Within rev-vdW-DF2, *HCOOH → *CHOH + *O over Ir(100) is found to have a O-C distance in the transition state (breaking bond) of 1.89 Å, a magnitude of the transition state's imaginary frequency (rigid slab) of 362 cm-1, a net Bader charge on the adsorbate in the transition state of -0.55 e and a zero-point correction to the forward barrier of -0.03 eV.